Within r2SCAN, Au8InSb4 (space group P-1) is found to have a Drude plasma energy ħΩ_p of 3.74 eV, a Fermi velocity vF (rms) of 5.61 ×10⁵ m/s, a ρλ of 21.5 ×10⁻¹⁶ Ω m², a plasma frequency along the direction where it is lowest of 3.45 eV, an ωp,max of 4.15 eV and a ρ × λ (best axis) of 18.5 ×10⁻¹⁶ Ω m².
Within r2SCAN, Rh3PdSn2 (space group Cmmm) is found to have a Drude plasma energy ħΩ_p of 4.11 eV, a Fermi velocity vF (rms) of 4.16 ×10⁵ m/s, a ρλ of 12.7 ×10⁻¹⁶ Ω m², a plasma frequency along the direction where it is lowest of 3.69 eV, an ωp,max of 4.56 eV and a ρ × λ (best axis) of 10.7 ×10⁻¹⁶ Ω m².
Zn2GaSiAs4 (space group I-42m) was studied in r2SCAN, where its Drude plasma energy ħΩ_p equals 3.30 eV, its Fermi velocity vF (rms) equals 5.06 ×10⁵ m/s, its ρλ equals 24.1 ×10⁻¹⁶ Ω m², its plasma frequency along the direction where it is lowest equals 2.76 eV, its ωp,max equals 3.54 eV and its ρ × λ (best axis) equals 21.4 ×10⁻¹⁶ Ω m².
MgAg2Zn2Ga2 (space group C2/m) was studied in r2SCAN, where its Drude plasma energy ħΩ_p equals 7.33 eV, its Fermi velocity vF (rms) equals 11.5 ×10⁵ m/s, its ρλ equals 11.1 ×10⁻¹⁶ Ω m², its plasma frequency along the direction where it is lowest equals 5.07 eV, its ωp,max equals 8.36 eV and its ρ × λ (best axis) equals 8.75 ×10⁻¹⁶ Ω m².
PtCu2Sn4 (space group R-3m) was studied in r2SCAN, where its Drude plasma energy ħΩ_p equals 6.69 eV, its Fermi velocity vF (rms) equals 10.0 ×10⁵ m/s, its ρλ equals 11.5 ×10⁻¹⁶ Ω m², its plasma frequency along the direction where it is lowest equals 6.36 eV, its ωp,max equals 6.85 eV and its ρ × λ (best axis) equals 10.9 ×10⁻¹⁶ Ω m².
Within r2SCAN+rVV10, La4Bi2O (space group I4/mmm) is found to have a Drude plasma energy ħΩ_p of 2.73 eV, a Fermi velocity vF (rms) of 3.73 ×10⁵ m/s, a ρλ of 26.7 ×10⁻¹⁶ Ω m², a plasma frequency along the direction where it is lowest of 2.01 eV, an ωp,max of 3.03 eV and a ρ × λ (best axis) of 23.3 ×10⁻¹⁶ Ω m².
Within r2SCAN, SrCa2YPd (space group P4/mmm) is found to have a Drude plasma energy ħΩ_p of 2.63 eV, a Fermi velocity vF (rms) of 4.07 ×10⁵ m/s, a ρλ of 30.9 ×10⁻¹⁶ Ω m², a plasma frequency along the direction where it is lowest of 2.36 eV, an ωp,max of 3.09 eV and a ρ × λ (best axis) of 22.2 ×10⁻¹⁶ Ω m².
Co2RhIr (space group I-4m2) was studied in r2SCAN, where its Drude plasma energy ħΩ_p equals 5.02 eV, its Fermi velocity vF (rms) equals 3.29 ×10⁵ m/s, its ρλ equals 7.53 ×10⁻¹⁶ Ω m², its plasma frequency along the direction where it is lowest equals 4.92 eV, its ωp,max equals 5.07 eV and its ρ × λ (best axis) equals 7.52 ×10⁻¹⁶ Ω m².